Calculated properties

- β-Si$_3$N$_4$, carbon–carbon defect pair (C$_{Si}$–C$_{Si}$), charge +1, Cs symmetry, atom: the defect's C with the shorter distance to its nearest N, with 3 N as neighbours: r²SCAN largest eigenvalue of the on-site force-constant matrix (all other atoms held fixed) 54.1 eV/Å², self-force constant along the middle principal axis with the rest of the lattice frozen 46.2 eV/Å², on-site force constant along the softest direction (all other atoms fixed) 17.7 eV/Å²
- aqueous Si-O scission with H$_2$SO$_4$ as the etching species (Si(OSiH$_3$)F$_2$-OSiH$_3$ cluster for SiO$_2$), microsolvated by 3 additional H2O, c(preassociated etchant) = 1 mol/L, associative path: PBE0-D3(BJ)/SMD//B3LYP-D4 (remark: this method missed its lab check) ΔG‡ at 25 °C (maximum rise in G from the reactants or any prior minimum) 73.5 kJ mol⁻¹, per-bond log10 TST rate (rate in s⁻¹) for 1 M preassociated etchant at T = 25 °C -0.1
- pristine W(110), ordered monolayer of the carboxylic acid C19H38O2 (R-COOH → RCOO* + ½ H2, R = octadecyl), 4.72 molecules/nm², 1 per cell: rev-vdW-DF2 (remark: this kind of calculation missed its lab check; such changes were mostly too negative) change in work function after coating (Δφ) -2.22 eV
- gas-phase reaction TaF4(NiPr2) → TaF4(NHiPr) + propene: PBE0-D3(BJ) (remark: not checked against measurements) Δ‡H at 298 K (one step) 240.5 kJ mol⁻¹, entropy change from reactants to transition state at 298 K and 1 bar, one step 15 J/(mol K)